{"formula": "NbRh", "case": "(101) surface slab, ca. 11 Å thick", "xc": "HSEsol", "calculated energy band gap [eV]": 0.00}
{"formula": "MgPt3", "sg": "Pm-3m", "case": "(111) surface, 9.0 Å film", "xc": "DFT-r2SCAN", "E_vac − EF [eV]": 4.87}
{"formula": "NaLi2Rh3S6", "sg": "R-3", "xc": "AM05", "ΔEf [eV atom⁻¹]": -0.89}
{"formula": "hexagonal Rb2NaP", "sg": "P63/mmc", "xc": "BLYP", "remark": "without LO-TO splitting", "highest Γ-point phonon frequency [cm-1]": 159}
{"formula": "YPtAg2", "sg": "I4/mmm", "xc": "N12", "remark": "doubtful: it includes the strain energy of another functional's geometry", "ΔEf [eV atom⁻¹]": -0.52}
{"formula": "cubic Ni2SiO4", "sg": "Fd-3m", "case": "substitutional phosphorus impurity at the nickel site, 1/8 substitution", "xc": "TASK", "net magnetic moment of the simulation cell (spin only) [Bohr magnetons]": 13, "largest atomic spin magnetic moment [Bohr magnetons]": 1.715}
{"formula": "Rb2TeO2F4", "case": "(110) surface slab, approximately 10 Å in thickness, {10-10}-oriented in the parent hexagonal frame, cesium in place of the outermost rubidium", "xc": "DFT-HSE06", "electron affinity [eV]": 1.64}
{"formula": "Ta5WRu6", "sg": "Immm", "xc": "DFT-PBEsol", "density of electronic states g(E) within roughly 0.4 eV on either side of the Fermi level [states/eV per atom]": 0.540}
{"formula": "monoclinic TaPtSe3Te", "sg": "Cm", "xc": "MS0", "remark": "doubtful: it includes the strain energy of another functional's geometry", "ΔEf [eV atom⁻¹]": -0.44}
{"formula": "rhombohedral KIO3", "sg": "R3c", "xc": "DD-RSH-CAM", "calculated largest gap near EF [eV]": 5.597, "calculated energy separation between the highest filled and lowest empty states [eV]": 5.597, "experiment": "KIO3 (P1): optical gap 4.02 eV (single crystal, 298 K, optical absorption edge)"}
{"formula": "monoclinic FrLi2AgS2", "sg": "C2/m", "xc": "HSE06+BSE", "binding energy Eb of the lowest-energy direct exciton [eV]": 0.934, "reflectance R at λ = 589 nm [%]": 13.24, "589 nm refractive index": 2.144}
{"formula": "Sr5CaZn6", "sg": "C2/m", "xc": "DFT-r2SCAN", "a [angstrom]": 5.441, "b-axis lattice constant [angstrom]": 16.39, "length of lattice vector c [angstrom]": 7.671}